r²SCAN run on boron monoarsenide [F-43m], Shockley partial with its Burgers vector at 90° to the dislocation line, Burgers vector 1/6⟨112⟩, line along ⟨110⟩, glide plane (111), core structure: glide set, with the double-period reconstruction, dipole array with cores 17 Å apart (remark: not checked against measurements) finished: dislocation core energy per unit length (core radius rc = b), average of the As and B cores = 0.257 eV/Å, average line energy of the As- and B-terminated dislocation cores, sum of core, elastic strain and fault terms = 0.907 eV/Å, pre-logarithmic factor of the dislocation elastic energy = 0.298 eV/Å, average excess volume per unit length of the As-core and B-core dislocations = 1.1 Å³/Å
r²SCAN run on BP [F-43m], Frank partial of vacancy type, Burgers vector 1/3⟨111⟩, line along ⟨110⟩, fault plane (111), lowest core structure found, dipole array with cores 13 Å apart (remark: not checked against measurements; a split core, whose energy depends on the cell) finished: dislocation core energy per unit length (core radius rc = b), average of the B and P cores = 1.390 eV/Å, average line energy of the B- and P-terminated dislocation cores, sum of core, elastic strain and fault terms = 1.838 eV/Å
RPBE run on elemental iron [Im-3m], 71° mixed 1/2⟨111⟩ dislocation, slip vector 1/2⟨111⟩ on (110), line sense along ⟨111⟩, dipole configuration with 21 Å between the two cores (remark: not checked against measurements) finished: dislocation core energy per unit length (core radius rc = b) = 0.323 eV/Å, total dislocation energy per unit length, core plus elastic = 0.948 eV/Å, pre-logarithmic factor of the dislocation elastic energy = 0.320 eV/Å, dislocation excess volume per unit length = 4.4 Å³/Å
r²SCAN run on cadmium(II) telluride [F-43m], extrinsic Frank partial, b = 1/3⟨111⟩, line direction ⟨110⟩, stacking fault on (111), lowest-energy core structure found, dislocation dipole array with core separation 24 Å (remark: not checked against measurements) finished: dislocation core energy per unit length (core radius rc = b), average of the Cd and Te cores = 0.468 eV/Å, average line energy of the Cd- and Te-terminated dislocation cores, sum of core, elastic strain and fault terms = 0.561 eV/Å, pre-logarithmic factor of the dislocation elastic energy = 0.161 eV/Å, average excess volume per unit length of the Cd-core and Te-core dislocations = -0.4 Å³/Å